Computed values

We ran GGA-PBEsol on cubic GaHf$_4$Se$_8$ [F-43m, No. 216] and found that its Poisson's ratio ν$_H$ in the Hill approximation is 0.307, its isotropic aggregate V$_P$ is 3.462 km s⁻¹, its speed of sound (shear waves, polycrystal) is 1.827 km s⁻¹ and its Debye temperature derived from elastic moduli is 213.0 K.